## Y(HCO2)3 (space group R3m)
r²SCAN results
mean Bader atomic volume of yttrium: 12.5 Å³
mean Bader atomic volume of hydrogen: 4.2 Å³
mean Bader atomic volume of carbon: 5.7 Å³
mean Bader atomic volume of oxygen: 13.5 Å³

## CaPdZn (space group P-62m)
r²SCAN results
mean Bader atomic volume of calcium: 13.6 Å³
mean Bader atomic volume of palladium: 27.0 Å³
mean Bader atomic volume of zinc: 18.8 Å³

## Ag₆AlGaSr₂ (space group C2/m)
r²SCAN results
mean Bader atomic volume of strontium: 21.6 Å³
mean Bader atomic volume of silver: 26.6 Å³
mean Bader atomic volume of gallium: 20.9 Å³
mean Bader atomic volume of aluminum: 14.0 Å³

## HI₂Tl (space group P2₁/c)
r2SCAN+rVV10 results
mean Bader atomic volume of thallium: 33.3 Å³
mean Bader atomic volume of hydrogen: 6.2 Å³
mean Bader atomic volume of iodine: 48.7 Å³

## As₃BaFe₃ (space group P2₁/m)
r²SCAN results
mean Bader atomic volume of barium: 27.2 Å³
mean Bader atomic volume of iron: 11.7 Å³
mean Bader atomic volume of arsenic: 27.8 Å³

## Ga₄SnZn₂ (space group C2/m)
r²SCAN results
mean Bader atomic volume of zinc: 15.6 Å³
mean Bader atomic volume of gallium: 18.4 Å³
mean Bader atomic volume of tin: 24.2 Å³

## Ba₄O₁₂Pa₃Sr (space group Im-3m)
r²SCAN results
mean Bader atomic volume of barium: 26.3 Å³
mean Bader atomic volume of strontium: 15.2 Å³
mean Bader atomic volume of protactinium: 15.7 Å³
mean Bader atomic volume of oxygen: 16.1 Å³

## CaF₄Gd₂S₂ (space group I4/mmm)
r²SCAN results
mean Bader atomic volume of calcium: 11.1 Å³
mean Bader atomic volume of gadolinium: 14.9 Å³
mean Bader atomic volume of sulfur: 24.2 Å³
mean Bader atomic volume of fluorine: 12.9 Å³